DFT results

At the RPBE//rev-vdW-DF2 level, Ti(CH3)I3(ads) → TiI3(ads) + CH3(ads) on γ-TiAl(110) with Al termination (remark: this method puts whole depositions too far uphill) shows an energy of reaction with all species adsorbed separately of -0.03 eV.
At the HSE06-D3(BJ)//r2SCAN+rVV10 level, the reaction O-H* + MoO2Cl2 → O-MoO2Cl* + HCl at a full inhibitor layer of 3-hexyne (bound by hexyne + H* → C6H11*; 2.7 per nm²) on amorphous TiO2 surface bearing 4.1 OH groups per nm² (surface cell area 1.46 nm²) (remark: not checked against measurements; one patch of a glass that a learned potential made) shows an energy of the adsorbed products relative to the separated reactants of -0.71 eV.
According to rev-vdW-DF2, the reaction Ti(N(CH3)2)2Cl* + AlH(CH3)2Cl* → TiH(N(CH3)2)2Cl* + Al(CH3)2Cl* on Al-terminated Al3Ti(110) (remark: this method puts whole depositions too far uphill; an adsorbate has partly split) has an energy of reaction with all species adsorbed separately of -0.10 eV.
According to HSE06-D3(BJ)//r2SCAN+rVV10, the reaction H* + H* → H2(g) (recombinative desorption; both atoms leave one Ge atom) with both atoms from the first of two neighbouring top atoms that aren't dimerised (GeH-H and GeH-H) on H-covered Si(001)-2×1, with its top three layers of Ge (2.36 nm² supercell) (remark: not checked against measurements) has an energy of reaction to the separated products of 0.88 eV and a ΔE_rxn (adsorbed products, before desorption) of 1.03 eV.
According to HSE06-D3(BJ)//r2SCAN+rVV10, the reaction O-H* + RuO4 → O-RuO3(OH)* at a full inhibitor layer of 1,2,4-triazole (bound by triazole + OH* → C2H2N3* + H2O; 3.4 per nm²) on amorphous SiO2 surface bearing 4.1 OH groups per nm² (surface cell area 1.45 nm²) (remark: not checked against measurements; one patch of a glass that a learned potential made; the slab has a lower form) has an energy of the adsorbed products relative to the separated reactants of 1.73 eV.
According to r2SCAN+rVV10, the reaction Mo(NtBu)2(NMe2)2 → Mo(NtBu)(NMe2)2* + NtBu* (Mo(NtBu)2(NMe2)2 = bis(tert-butylimido)bis(dimethylamido)molybdenum) at a full inhibitor layer of ethanol (bound by EtOH → C2H5O* + ½ H2; 5.9 per nm²), less one molecule per cell, on bare Mo(110) (1.54 nm² cell) (remark: not checked against measurements; a product has no bond to the surface, and might desorb; the reference layer relaxed to a lower form) has an energy of the adsorbed products relative to the separated reactants of 2.65 eV.
According to optB88-vdW//rev-vdW-DF2, SiHF(ads) → SiF(ads) + H(ads) on Si-terminated C54-phase TiSi2(111) (remark: not checked against measurements) has an energy of reaction with all species adsorbed separately of 0.21 eV.
According to optB88-vdW//rev-vdW-DF2, the reaction cyclo[C(CHC)CH(O)CHCHCHCH]* → cyclo[C(CHC)CH(O)CHCCHCH]* + H* on Ru(10-11) (remark: not checked against measurements) has an energy of reaction with all species adsorbed separately of 0.03 eV.
At the ωB97M-V//r2SCAN+rVV10 level, the reaction N-H* + Ru(tmm)(CO)3 → N-Ru(CO)3(tmm·H)* (Ru(tmm)(CO)3 = tricarbonyl(trimethylenemethane)ruthenium) at a full inhibitor layer of methanesulfonic acid (bound by MeSO3H + NH2* → CH3SO3* + NH3; 3.4 per nm²) on amorphous Si3N4 with 4.3×10¹⁴ cm⁻² NH2 and 4.3×10¹⁴ cm⁻² NH (surface cell area 1.16 nm²) (remark: not checked against measurements; its edge-sharing tetrahedra may be unusually reactive; one patch of a glass that a learned potential made; the slab has a lower form) shows an energy of the adsorbed products relative to the separated reactants of 0.75 eV.
According to rev-vdW-DF2, the reaction RhF5* → RhF4* + F* on Al/Rh-terminated RhAl(110) (remark: this method puts whole depositions too far uphill) has an energy of reaction with all species adsorbed separately of -1.76 eV.
At the rev-vdW-DF2 level, the reaction CH3CHC(O)CHCHCHCH* + O* → CH3CHC(O)CHCHCHC* + OH* on the Ir(111) surface (remark: not checked against measurements) shows an energy of reaction with all species adsorbed separately of 0.28 eV.
According to RPBE//rev-vdW-DF2, the reaction Mo(C6H6)* → Mo* + C6H6* on Mo/N-terminated β-Mo2N(001) (remark: this method puts whole depositions too far uphill) has an energy of reaction with all species adsorbed separately of 0.40 eV.
According to r2SCAN+rVV10//rev-vdW-DF2, N(CH3)2(a) → CH3NCH2(a) + H(a) on the Si-terminated (112) face of the tetragonal polymorph of MoSi2 (remark: not checked against measurements) has an energy of reaction with all species adsorbed separately of 0.26 eV.
According to RPBE//rev-vdW-DF2, the dissociation of adsorbed Al(CH3)Cl into adsorbed Al(CH3) and Cl on Rh(111) (remark: this method puts whole depositions too far uphill) has an energy of reaction with all species adsorbed separately of -0.05 eV.
At the optB88-vdW//rev-vdW-DF2 level, the reaction cyclo[C(CH3)CH2CH2CH2CH2]* → cyclo[C(CH3)CH2CH2CH2CH]* + H* on Si-terminated ZrSi2(021) (axes c < a < b) (remark: not checked against measurements) shows an energy of reaction with all species adsorbed separately of 0.06 eV.
According to HSE06-D3(BJ)//r2SCAN+rVV10, the etch step (*Si)SiCl3 → *SiCl + SiCl2(g) (SiCl2 leaving; once the site has reacted with 2 Cl2) on Si(100)-(2×1), with one Cl on each dimer atom (1.18 nm² cell) (remark: not checked against measurements; includes the strain of a crowded layer) has a surface reaction energy before product desorption of 0.62 eV.
At the r2SCAN+rVV10 level, the reaction SiH2Cl* → SiH2* + Cl* (decomposition of an adsorbed fragment; the group's Cl moves to a surface Si atom that is three or more bonds from its site, and its Si atom bonds to a surface Si atom that is two bonds from its site) at the two atoms of one dimer (Si-SiH2Cl and Si-Cl) on otherwise clean Si(001) 2×1 surface with one C atom in the nearest equivalent outermost-layer site not bonded to the site (2.36 nm² supercell) (remark: not checked against measurements; a state with two lone dangling bonds may have a lower, spin-polarized form) shows an energy of reaction of -0.65 eV.
At the r2SCAN+rVV10//rev-vdW-DF2 level, the reaction Ir(CH2CHCH2)(CO)3* → Ir(CH2CHCH)(CO)3* + H* on Al/Ir-terminated IrAl(110) (remark: this method puts whole depositions too far uphill) shows an energy of reaction with all species adsorbed separately of 0.04 eV.
According to r2SCAN+rVV10, the ligand transfer F* + Si(CH3)3(NMe2) → NMe2* + SiF(CH3)3, which hands NMe2 to a top Hf atom (originally bonded to 5 F and 1 O) on amorphous HfO2 film surface carrying 6.7 fluorine atoms per nm² (1.19 nm² supercell) (remark: not checked against measurements; one patch of a glass that a learned potential made; the product has a lower form; the surface is metastable, as it has a lower form) has an energy of reaction between the separated reactants and the separated products of -0.03 eV and an E_des of the gaseous product of 0.46 eV.
At the RPBE//rev-vdW-DF2 level, the reaction CCCCC* → CCCC* + C* on Si-terminated CoSi2(111) (remark: not checked against measurements; the surface itself rearranges) shows an energy of reaction with all species adsorbed separately of 1.22 eV.
According to HSE06-D3(BJ)//r2SCAN+rVV10, the reaction [C6H6N]* + Mo(PhEt)2 → [C6H6N]Mo(PhEt)* + PhEt (Mo(PhEt)2 = bis(ethylbenzene)molybdenum) at a full inhibitor layer of aniline (bound by aniline + OH* → C6H6N* + H2O; 4.5 per nm²) on amorphous Al2O3 surface bearing 7.2 OH groups per nm² (surface cell area 1.11 nm²) (remark: not checked against measurements; one patch of a glass that a learned potential made; the slab has a lower form) has an energy of the adsorbed products relative to the separated reactants of 1.57 eV and an E(separated products) − E(separated reactants) of 2.14 eV.
At the rev-vdW-DF2//r2SCAN+rVV10 level, the reaction Si(nBu)(OH)3 → C4H11O3Si* + H* (by C-H scission; Si(nBu)(OH)3 = butyltrihydroxysilane) on bare tungsten(110) (surface cell area 1.13 nm²) (remark: not checked against measurements) shows a ΔE, separated reactants → adsorbed products, annealed surface of -1.96 eV.
According to RPBE//rev-vdW-DF2, SiClI(a) → SiI(a) + Cl(a) on the Si-terminated (112) face of the tetragonal polymorph of WSi2 (remark: not checked against measurements) has an energy of reaction with all species adsorbed separately of -0.46 eV.
At the RPBE//rev-vdW-DF2 level, CNH(a) → NH(a) + C(a) on RuSi(110) (CsCl prototype, Ru/Si termination) (remark: not checked against measurements) shows an energy of reaction with all species adsorbed separately of 0.83 eV.
According to rev-vdW-DF2, the reaction CH3C(O)CHC(O)O* → CH3C(CH)O* + CO2* on Cu(111) (remark: not checked against measurements) has an energy of reaction with all species adsorbed separately of 0.18 eV.
According to rev-vdW-DF2//r2SCAN+rVV10, the reaction MoCl5 → MoCl4* + Cl* at a full inhibitor layer of butanethiol (bound by BuSH → C4H9S* + ½ H2; 5.6 per nm²) on clean TiN(100) surface (surface cell area 1.78 nm²) (remark: not checked against measurements; its electronic state is in doubt; other bonds change too; the inhibitors move aside, over an unknown barrier; the reference layer relaxed to a lower form) has an energy of the adsorbed products relative to the separated reactants of 0.19 eV.
According to r2SCAN+rVV10, the reaction Si-C + H2 → Si-H + H-C of one molecule with one Si-C bond in amorphous SiCN:H dielectric whose H atomic fraction is 39% (represented by Si36N22C28H54) (one bond of length 1.89 Å, chosen for low product energy, between the attacked Si (bound to 1 H, 1 N and 2 C) and the departing C (bound to 1 H and 3 Si, at 90°, 110° and 146° to the bond)) (remark: this method missed its lab check on reaction energies; the glass is a bond-switching model) has a reaction energy ΔE referenced to the isolated molecule and the bare glass, negative if favorable of -1.13 eV.
At the optB88-vdW//rev-vdW-DF2 level, the reaction AlH* → Al* + H* on Co(0001) (remark: this method puts whole depositions too far uphill) shows an energy of reaction with all species adsorbed separately of -0.06 eV.
According to PBE0-D3(BJ) on r2SCAN+rVV10 geometries, the reaction La-O + H2O → La-OH + H-O of one molecule with one La-O bond in a-LaAlO3 (averaged over 3 representative bonds) (remark: the same calculation in r2SCAN+rVV10 missed its lab check on reaction energies; a learned potential made the glass; the search is unsure in glasses with a metal; many such bonds gave no path; at some sites the attacked bond doesn't fully break; at some sites it includes a lasting rearrangement of the glass) has a reaction energy ΔE referenced to the isolated molecule and the bare glass, negative if favorable of -0.30 eV.
According to RPBE//r2SCAN+rVV10, the reaction Cl* + H* → HCl(g) (recombinative desorption) at a threefold atom at the trench's edge and the dimer atom that it bears (Ga-Cl and As-H) on otherwise bare β2(2×4)-reconstructed GaAs(001) surface (2.55 nm² supercell) (remark: not checked against measurements) has an energy of reaction to the separated products of 0.82 eV, a ΔE_rxn (adsorbed products, before desorption) of 0.87 eV and a product desorption energy of -0.04 eV.
At the rev-vdW-DF2 level, Cl loss from SiCl2I* to give SiClI* and Cl* on the Si-terminated (210) facet of HfSi (axis convention b < c < a) (remark: not checked against measurements) shows an energy of reaction with all species adsorbed separately of -0.38 eV.
According to r2SCAN+rVV10, the reaction Si-C + HF → Si-F + H-C of one molecule with one Si-C bond in amorphous silicon oxycarbide with 9% C and no H (modelled as Si42C10O64) (at one 1.89 Å bond picked as typical, with the attacked Si bonded to 3 O and 1 C, and the leaving C to 4 Si at angles of 107°, 114° and 117° to the bond) (remark: this method missed its lab check on reaction energies; the glass is a bond-switching model) has a reaction energy ΔE referenced to the isolated molecule and the bare glass, negative if favorable of 0.25 eV.